First-principles data

transition-state theory on rev-vdW-DF2//r2SCAN+rVV10 (no better than guessing on published processes) run on clean Ru(0001) compared with amorphous HfO2 with an OH density of 6.7 nm⁻², initial uptake of (cyclopentadienyl)tris(dimethylamido)hafnium after the inhibitor benzaldehyde (100 Pa; a full layer wherever it stays), precursor at 10 Pa (remark: this method missed its lab check on sticking probabilities; first steps on ideal surfaces, not a film's selectivity; one patch of a glass that a learned potential made; this approach missed its lab check on selectivity; uptake on Ru(0001) may be too high) finished: log10 of the uptake selectivity for Ru(0001) over HfO2 (ratio of rates) at 150 °C = -14.4, log10 of the uptake selectivity for Ru(0001) over HfO2 (ratio of rates) at 250 °C = -13.7, log10 of the uptake selectivity for Ru(0001) over HfO2 (ratio of rates) at 350 °C = -12.9